First-principles data

With r2SCAN, we obtain for NiAu2Te2 [#72] a formation energy of -0.01 eV per atom.